Simulation summary

tetragonal YIn2BN4 (I4/mmm, tetragonal) by DFT-PBEsol → density 6.655 g/cm³, mean distance to the nearest neighbour 1.879 Å, lattice constant a 4.889 Å, lattice constant c 8.046 Å, mean distance from the B site to its 2 nearest neighbours 1.514 Å
cubic LiSrZrNbO6 (F-43m, cubic) by DFT-r2SCAN → density 4.689 g/cm³, mean distance to the nearest neighbour 2.163 Å, lattice constant a 8.096 Å, mean distance from the Li site to its 12 nearest neighbours 2.863 Å